Calculated properties

a-Si3N4 surface bearing 4.3 NH2 groups and 4.3 NH groups per nm², reaction [C5H9O2]* + HfCl4 → Cl* + [C5H9O2]HfCl3 at a full inhibitor layer of pivalic acid (bound by tBuCOOH + NH2* → C5H9O2* + NH3; 3.4 per nm²), less one molecule per cell,, 1.16 nm² cell, gas at 10 Pa / transition-state theory on HSE06-D3(BJ)//r2SCAN+rVV10 (remark: not checked against measurements; an unconfirmed saddle; its edge-sharing tetrahedra may be unusually reactive; one patch of a glass that a learned potential made; the slab has a lower form; with estimated vibrations) / log10(k/s⁻¹) from the adsorbed state at 250 °C -6.3
amorphous SiO2 with 4.1×10¹⁴ OH/cm², reaction O-H* + Mo(cht)(CO)3 → O-Mo(CO)3(cht·H)* (Mo(cht)(CO)3 = tricarbonyl(cycloheptatriene)molybdenum) at a full inhibitor layer of butylphosphonic acid (bound by BuPO3H2 + OH* → PC4H10O3* + H2O; 3.4 per nm²), less one molecule per cell,, 1.45 nm² cell, gas at 10 Pa / transition-state theory on rev-vdW-DF2//r2SCAN+rVV10 (remark: not checked against measurements; one patch of a glass that a learned potential made; the slab has a lower form; with estimated vibrations) / log10(k/s⁻¹) from the adsorbed state at 250 °C 0.8
amorphous HfO2 with 6.7 OH per nm², reaction O-H* + HfCp2Cl2 → O-Hf(C5H5)Cl2* + CpH (HfCp2Cl2 = dichlorobis(cyclopentadienyl)hafnium), 1.19 nm² cell, gas at 10 Pa / transition-state theory on rev-vdW-DF2//r2SCAN+rVV10 (remark: this method missed its lab check on sticking probabilities; one patch of a glass that a learned potential made; with estimated vibrations) / log10(k/s⁻¹) from the adsorbed state at 250 °C 4.3